compound	symmetry	case	functional	near-Fermi-level density of states (DOS, window half-width ≈ 0.2 eV) [states/eV per atom]	energy difference ΔE with respect to the unstrained lattice [meV/atom]	tension-positive uniaxial stress [GPa]
Sn₃C₂Ge	I4̄m2	uniaxial [110] strain of -2%	GGA-PBEsol	0.154	2.569	-1.790